Formula  Space group  Method  Remark  Heat of formation [eV atom⁻¹]
Pb7S6Te  R-3m  DFT (PBEsol)  -  -0.53
TaIr3  R-3m  HSE06 hybrid DFT  doubtful: it includes the strain energy of another functional's geometry  -0.85